Within rev-vdW-DF2, Ge₂ZnO₂Cl₂ (C2/m) is found to have an energy of formation of -1.3 eV/atom. Within r²SCAN, InCu₂AgPd₂ (P6̄m2) is found to have an energy of formation of -0.1 eV/atom. BiBa₂KO₅ (Immm) (-0.5% biaxial strain in the (010) plane) was studied in HSE, where its mean electron mass equals 0.67 m_e. V₂CrCN₂ (Fmmm) was studied in r²SCAN, where its density of states within about 0.4 eV of the Fermi level equals 0.533 states/eV per atom and its largest spin moment on one atom equals 1.968 μB. cubic Fe₃O₄ (+2% uniaxial strain along [110]) was studied in HSE, where its net moment equals 0.6 μB/atom. Experimentally, unstrained Fe3O4 (Fd-3m) has a saturation moment per atom of 0.571 μB (0 K). Ho₂CN₂O₂ (P3̄m1) (at 10 GPa) was studied in r²SCAN, where its volume equals 13 Å³/atom. Within r²SCAN, InCuAuHf (F4̄3m) is found to have a density of states within about 0.2 eV of the Fermi level of 0.321 states/eV per atom, a shear modulus (Hill average) of 35.60 GPa, a Young's modulus (Hill average) of 98.56 GPa, an elastic constant C11 of 161.3 GPa, an elastic constant C12 of 132.1 GPa and an elastic constant C44 of 63.62 GPa. CuAg₂Co₂ (I4mm) was studied in PET-OMat-S (machine-learned potential), where its bulk modulus equals 119 GPa.